We ran r2SCAN on a Zn atom (neighbours O at 1.89, 1.96 and 2.09 Å; H at 1.69 Å; nearest metal Zn at 2.71 Å; 1.69 Å from the defect) at an O vacancy holding one H (charge 0; as H on metal; the missing O was bonded to 1 Ga and 2 Zn; nearest metals Ga at 1.8 Å, Zn at 1.9 Å, Zn at 1.9 Å, Zn at 3.2 Å and Zn at 3.3 Å) in a-GaZnO (Ga:Zn = 1:5) (remark: not checked against measurements; a learned potential made the glass; it may ionize in a larger cell; the isotropic part lacks core polarization; this form is never the stable one in HSE06) and found that its isotropic ⁶⁷Zn hyperfine coupling is 8.5 MHz, its principal ⁶⁷Zn hyperfine value (smallest in size) is 5.2 MHz, its principal ⁶⁷Zn hyperfine value (middle in size) is 7.6 MHz and its principal ⁶⁷Zn hyperfine value (largest in size) is 12.6 MHz.
We ran HSE06 on r2SCAN geometries on a Zn atom (neighbours O at 1.93 and 1.95 Å; nearest metal Zn at 2.69 Å; 3.19 Å from the defect) with the most spin in its sphere at an O vacancy holding one H (charge 0; as H on metal; the missing O was bonded to 1 In and 2 Zn; nearest metals Zn at 1.8 Å, Zn at 1.9 Å, In at 2.7 Å, Zn at 3.2 Å and Zn at 3.7 Å) in a-InZnO (In:Zn = 1:1) (remark: not checked against measurements; a learned potential made the glass; the isotropic part lacks core polarization; this form is never the stable one in HSE06) and found that its isotropic ⁶⁷Zn hyperfine coupling is 660 MHz, its principal ⁶⁷Zn hyperfine value (smallest in size) is 648 MHz, its principal ⁶⁷Zn hyperfine value (middle in size) is 649 MHz and its principal ⁶⁷Zn hyperfine value (largest in size) is 682 MHz.
When a Zn atom (neighbours O at 1.95, 1.97, 2.03 and 2.07 Å; nearest metal Zn at 2.93 Å; 5.41 Å from the defect) at an O vacancy holding one H (charge 0; as H on metal; the missing O was bonded to 1 In and 2 Ga; nearest metals Ga at 1.7 Å, In at 2.2 Å, Ga at 2.9 Å, Ga at 3.2 Å and Ga at 3.6 Å) in amorphous multicomponent oxide with In, Ga and Zn cations in a mole ratio of 1:4:1 is calculated with HSE06 on r2SCAN geometries (remark: not checked against measurements; a learned potential made the glass; it may ionize in a larger cell; the isotropic part lacks core polarization; this form is never the stable one in HSE06), the isotropic ⁶⁷Zn hyperfine coupling is 29.4 MHz, the principal ⁶⁷Zn hyperfine value (smallest in size) is 26.8 MHz, the principal ⁶⁷Zn hyperfine value (middle in size) is 28.0 MHz and the principal ⁶⁷Zn hyperfine value (largest in size) is 33.4 MHz.